First-principles data

Calculations on Cu2CdSiSe2Te2 (C2) with HSE06 hybrid DFT yield a crystal density of 5.563 g/cm3, a mean NN distance of 2.447 angstrom, a unit cell dimension a of 12.79 angstrom, a lattice parameter b of 5.967 angstrom, a unit-cell parameter c of 5.948 angstrom and an interaxial angle β in the conventional cell of 116.4 °. With r2SCAN meta-GGA, we obtain for Ga3AlS6 (P1) a crystal density of 3.239 g/cm3, a mean NN distance of 2.238 angstrom, a unit cell dimension a of 6.467 angstrom, a lattice parameter b of 6.491 angstrom, a unit-cell parameter c of 7.050 angstrom and a mean nearest-neighbour (NN) distance of gallium for a coordination number of 4 of 2.292 angstrom. With r2SCAN meta-GGA, we obtain for In2Na2TeSe3 (C2) a crystal density of 4.135 g/cm3, a mean NN distance of 2.690 angstrom, a unit cell dimension a of 12.72 angstrom, a lattice parameter b of 6.803 angstrom, a unit-cell parameter c of 6.939 angstrom and an interaxial angle β in the conventional cell of 121.1 °. Calculations on Y2Mn2CoNiGe4 (C222) with r2SCAN meta-GGA yield a crystal density of 6.870 g/cm3, a mean NN distance of 2.559 angstrom, a unit cell dimension a of 5.657 angstrom, a lattice parameter b of 10.52 angstrom, a unit-cell parameter c of 5.652 angstrom and a Ni-site bond length averaged over the 4 nearest neighbours of 2.437 angstrom. Calculations on NaK3N4F2 (Cm) with r2SCAN meta-GGA yield a crystal density of 2.318 g/cm3, a mean NN distance of 1.980 angstrom, a unit cell dimension a of 13.78 angstrom, a lattice parameter b of 3.625 angstrom, a unit-cell parameter c of 6.745 angstrom and an interaxial angle β in the conventional cell of 94.91 °. With r2SCAN meta-GGA, we obtain for Pb2BaF6 (Immm) a crystal density of 6.785 g/cm3, a mean NN distance of 2.566 angstrom, a unit cell dimension a of 4.264 angstrom, a lattice parameter b of 6.008 angstrom, a unit-cell parameter c of 12.72 angstrom and a Ba-site bond length averaged over the 8 nearest neighbours of 2.658 angstrom. Calculations on Co4Ni3Ge2 (P-3m1) with DFT (PBEsol) yield a crystal density of 9.433 g/cm3, a mean NN distance of 2.370 angstrom, a unit cell dimension a of 3.950 angstrom, a unit-cell parameter c of 7.257 angstrom and a Ni-site bond length averaged over the 8 nearest neighbours of 2.419 angstrom. Calculations on CdNiYSi2 (I-4m2) with r2SCAN meta-GGA yield a crystal density of 6.105 g/cm3, a mean NN distance of 2.543 angstrom, a unit cell dimension a of 4.039 angstrom, a unit-cell parameter c of 10.54 angstrom and a Cd-site bond length averaged over the 4 nearest neighbours of 2.503 angstrom. Calculations on ZnCuY2Sb2O2 (P-4m2) with r2SCAN meta-GGA yield a crystal density of 6.349 g/cm3, a mean NN distance of 2.455 angstrom, a unit cell dimension a of 3.956 angstrom, a unit-cell parameter c of 9.732 angstrom and a Sb-site bond length averaged over the 4 nearest neighbours of 2.660 angstrom. With r2SCAN meta-GGA, we obtain for InAu5Sb (P4/mmm) a crystal density of 14.27 g/cm3, a mean NN distance of 2.898 angstrom, a unit cell dimension a of 4.150 angstrom, a unit-cell parameter c of 8.252 angstrom and an Au-site bond distance averaged over the first neighbor shell of 2.943 angstrom. With r2SCAN meta-GGA, we obtain for SnHf3Zn4O12 (P-1) a crystal density of 8.201 g/cm3, a mean NN distance of 2.017 angstrom, a unit cell dimension a of 5.313 angstrom, a lattice parameter b of 5.381 angstrom, a unit-cell parameter c of 7.845 angstrom and a mean nearest-neighbour (NN) distance of hafnium for a coordination number of 6 of 2.088 angstrom. Calculations on BiAuCaBa (F-43m) with r2SCAN meta-GGA yield a crystal density of 7.571 g/cm3, a mean NN distance of 3.464 angstrom, a unit cell dimension a of 7.999 angstrom and a Bi-site bond length averaged over the 8 nearest neighbours of 3.464 angstrom. With r2SCAN meta-GGA, we obtain for Ir10CrTa (C2/m) a crystal density of 20.83 g/cm3, a mean NN distance of 2.685 angstrom, a unit cell dimension a of 7.703 angstrom, a lattice parameter b of 7.717 angstrom, a unit-cell parameter c of 6.092 angstrom and an interaxial angle β in the conventional cell of 108.4 °. With HSE06 hybrid DFT, we obtain for MgHgS2 (Pmn21) a crystal density of 4.953 g/cm3, a mean NN distance of 2.478 angstrom, a unit cell dimension a of 4.107 angstrom, a lattice parameter b of 8.155 angstrom, a unit-cell parameter c of 5.787 angstrom and a mean nearest-neighbour (NN) distance of sulfur for a coordination number of 4 of 2.508 angstrom. Calculations on Sn4Si3GeSe12 (P1) with r2SCAN+rVV10 yield a crystal density of 4.796 g/cm3, a mean NN distance of 2.379 angstrom, a unit cell dimension a of 7.088 angstrom, a lattice parameter b of 7.546 angstrom, a unit-cell parameter c of 10.60 angstrom and a mean nearest-neighbour (NN) distance of germanium for a coordination number of 4 of 2.367 angstrom. With HSE06 hybrid DFT, we obtain for zinc thiogallate (P-42m) a crystal density of 3.762 g/cm3, a mean NN distance of 2.303 angstrom, a unit cell dimension a of 5.203 angstrom, a unit-cell parameter c of 5.431 angstrom and a S-site bond length averaged over the 3 nearest neighbours of 2.313 angstrom. Experiment gives ZnGa2S4 (thiogallate, I-4) a density of 3.8 g/cm³.